| compound | symmetry | functional | result |
|---|---|---|---|
| EuZnIn | Imm2 | PBEsol | computed band gap 0.0 eV |
| HfTaSi | I4/mmm | PBEsol | bulk modulus 173 GPa |